First-principles data

| compound | symmetry | method | result |
|---|---|---|---|
| tetragonal Ca₅Pd₃ | I4/mcm, no. 140 | r2SCAN | mean Bader charge on calcium atoms 1.25 e; mean Bader charge on palladium atoms -2.07 e |
| orthorhombic Hf₃ZrCo | Cmmm, no. 65 | r2SCAN | mean Bader charge on hafnium atoms 0.49 e; mean Bader charge on zirconium atoms 0.62 e; mean Bader charge on cobalt atoms -2.09 e |
| cubic Na₃Co(CO₃)₂Cl | Fd3̄, no. 203 | r2SCAN+U | mean Bader charge on sodium atoms 0.89 e; mean Bader charge on cobalt atoms 1.49 e; mean Bader charge on carbon atoms 2.36 e; mean Bader charge on oxygen atoms -1.34 e; mean Bader charge on chlorine atoms -0.87 e |
| monoclinic Cu₂MoO₄(SeO₃) | P2₁/c, no. 14 | r2SCAN+U+rVV10 | mean Bader charge on copper atoms 1.32 e; mean Bader charge on molybdenum atoms 2.78 e; mean Bader charge on selenium atoms 2.10 e; mean Bader charge on oxygen atoms -1.07 e |
| monoclinic Hf₆RhIr₅ | C2/m, no. 12 | r2SCAN | mean Bader charge on hafnium atoms 1.77 e; mean Bader charge on rhodium atoms -1.11 e; mean Bader charge on iridium atoms -1.90 e |
| Y2CoNi3Ga4 | P-4m2 | r2SCAN | mean Bader charge on yttrium atoms 1.75 e; mean Bader charge on cobalt atoms -0.46 e; mean Bader charge on nickel atoms -0.76 e; mean Bader charge on gallium atoms -0.19 e |
| orthorhombic Sr₅Sn₂Te₂ | Cmce, no. 64 | r2SCAN+rVV10 | mean Bader charge on strontium atoms 1.37 e; mean Bader charge on tin atoms -1.88 e; mean Bader charge on tellurium atoms -1.55 e |
| trigonal NiAu₂Sb₆ | P3̄1m, no. 162 | r2SCAN+rVV10 | mean Bader charge on nickel atoms -0.19 e; mean Bader charge on gold atoms -0.65 e; mean Bader charge on antimony atoms 0.25 e |
| triclinic PdCu₇Zn₄ | P1̄, no. 2 | r2SCAN | mean Bader charge on palladium atoms -0.53 e; mean Bader charge on copper atoms -0.04 e; mean Bader charge on zinc atoms 0.21 e |
| V3Ru3Rh2 | Pmmm | r2SCAN | mean Bader charge on vanadium atoms 1.12 e; mean Bader charge on ruthenium atoms -0.53 e; mean Bader charge on rhodium atoms -0.89 e |
| Hf2Mo3Al4 | Fmmm | r2SCAN | mean Bader charge on hafnium atoms 1.27 e; mean Bader charge on molybdenum atoms -0.94 e; mean Bader charge on aluminum atoms 0.07 e |
| monoclinic LaMn₄Ge₆ | Cm, no. 8 | r2SCAN | mean Bader charge on lanthanum atoms 1.53 e; mean Bader charge on manganese atoms 0.39 e; mean Bader charge on germanium atoms -0.52 e |
| rhombohedral CsIn₂AcBr₆ | R3, no. 146 | r2SCAN+rVV10 | mean Bader charge on cesium atoms 0.85 e; mean Bader charge on indium atoms 0.72 e; mean Bader charge on actinium atoms 2.16 e; mean Bader charge on bromine atoms -0.74 e |
| monoclinic La₄BiTe₂Se | P2/m, no. 10 | r2SCAN+rVV10 | mean Bader charge on lanthanum atoms 1.52 e; mean Bader charge on bismuth atoms -1.64 e; mean Bader charge on tellurium atoms -1.44 e; mean Bader charge on selenium atoms -1.56 e |
| KInZrCl6 | P-31c | r2SCAN+rVV10 | mean Bader charge on potassium atoms 0.87 e; mean Bader charge on indium atoms 0.86 e; mean Bader charge on zirconium atoms 2.45 e; mean Bader charge on chlorine atoms -0.70 e |
| rhombohedral LaPdAg₂In₄ | R3̄m, no. 166 | r2SCAN | mean Bader charge on lanthanum atoms 1.42 e; mean Bader charge on palladium atoms -0.71 e; mean Bader charge on silver atoms -0.48 e; mean Bader charge on indium atoms 0.06 e |
| Pt5InSi | P4/mmm | r2SCAN | mean Bader charge on platinum atoms -0.56 e; mean Bader charge on indium atoms 1.16 e; mean Bader charge on silicon atoms 1.65 e |
| trigonal YCu₂AgP₂ | P3̄m1, no. 164 | r2SCAN | mean Bader charge on yttrium atoms 1.80 e; mean Bader charge on copper atoms 0.11 e; mean Bader charge on silver atoms 0.23 e; mean Bader charge on phosphorus atoms -1.13 e |
| V4W3Al | Pmmm | r2SCAN | mean Bader charge on vanadium atoms 0.66 e; mean Bader charge on tungsten atoms -0.95 e; mean Bader charge on aluminum atoms 0.20 e |
| monoclinic Zr₂Fe₅SiB₂ | Pm, no. 6 | r2SCAN | mean Bader charge on zirconium atoms 1.54 e; mean Bader charge on iron atoms -0.21 e; mean Bader charge on silicon atoms -0.31 e; mean Bader charge on boron atoms -0.87 e |
| monoclinic La₆ZnGa₃ | P2₁/m, no. 11 | r2SCAN | mean Bader charge on lanthanum atoms 0.94 e; mean Bader charge on zinc atoms -1.42 e; mean Bader charge on gallium atoms -1.40 e |
| Ga2Si2O7 | P21/c | r2SCAN | mean Bader charge on gallium atoms 2.05 e; mean Bader charge on silicon atoms 3.34 e; mean Bader charge on oxygen atoms -1.54 e |
| RbYbInTe3 | Cmcm | r2SCAN+rVV10 | mean Bader charge on rubidium atoms 0.80 e; mean Bader charge on ytterbium atoms 1.50 e; mean Bader charge on indium atoms 0.69 e; mean Bader charge on tellurium atoms -1.00 e |
| Cs2PtNpO6 | I4/mmm | r2SCAN | mean Bader charge on cesium atoms 0.88 e; mean Bader charge on platinum atoms 1.40 e; mean Bader charge on neptunium atoms 2.80 e; mean Bader charge on oxygen atoms -1.00 e |
| V2CrRu | P4/mmm | r2SCAN | mean Bader charge on vanadium atoms 0.82 e; mean Bader charge on chromium atoms -0.10 e; mean Bader charge on ruthenium atoms -1.54 e |
| Au2SnTe3 | Imm2 | r2SCAN+rVV10 | mean Bader charge on gold atoms -0.27 e; mean Bader charge on tin atoms 0.72 e; mean Bader charge on tellurium atoms -0.06 e |
| monoclinic C₁₇H₁₆N₄ | Pc, no. 7 | r2SCAN+rVV10 | mean Bader charge on carbon atoms 0.25 e; mean Bader charge on hydrogen atoms 0.05 e; mean Bader charge on nitrogen atoms -1.26 e |
| tetragonal MgCu₅Al₂ | P4/mmm, no. 123 | r2SCAN | mean Bader charge on magnesium atoms 1.59 e; mean Bader charge on copper atoms -0.82 e; mean Bader charge on aluminum atoms 1.26 e |
| tetragonal La₅Si₂Bi | I4/mcm, no. 140 | r2SCAN | mean Bader charge on lanthanum atoms 1.04 e; mean Bader charge on silicon atoms -1.70 e; mean Bader charge on bismuth atoms -1.82 e |
| monoclinic NaCo(SO₄)F·2H₂O | P2₁/m, no. 11 | r2SCAN+U | mean Bader charge on sodium atoms 0.91 e; mean Bader charge on cobalt atoms 1.50 e; mean Bader charge on hydrogen atoms 0.64 e; mean Bader charge on sulfur atoms 4.06 e; mean Bader charge on oxygen atoms -1.37 e; mean Bader charge on fluorine atoms -0.80 e |
| orthorhombic SrPd₄Si | Pmma, no. 51 | r2SCAN | mean Bader charge on strontium atoms 1.36 e; mean Bader charge on palladium atoms -0.52 e; mean Bader charge on silicon atoms 0.73 e |
| K3MnU2Se6 | C2/m | r2SCAN+rVV10 | mean Bader charge on potassium atoms 0.79 e; mean Bader charge on manganese atoms 1.21 e; mean Bader charge on uranium atoms 1.92 e; mean Bader charge on selenium atoms -1.24 e |